Calculated properties

crystal  symmetry  functional  formation energy [eV per atom]
V2MoRu  P4/mmm  r2SCAN  -0.31
Be2Cd4SeTe5  P3m1  r2SCAN  -0.50